Computed values

[LDA] MoWSe2Te2 (space group P3m1, No. 156), pressurized to 1 GPa: calculated smallest direct gap = 1.212 eV